Simulation summary

a-InGaZnO4 at a low density of 5.53 g/cm³, Zn atom (bonded to 4 O; 3.11 Å from the defect) at an O vacancy (charge +2; the missing O was bonded to 1 Ga and 2 Zn; nearest metals Zn at 2.2 Å, Ga at 2.3 Å, Zn at 2.5 Å, Zn at 3.1 Å and Ga at 3.7 Å) / HSE06 on r²SCAN geometries (remark: such values missed their lab check; a learned potential made the glass) / ⁶⁷Zn C_Q: 26.2 MHz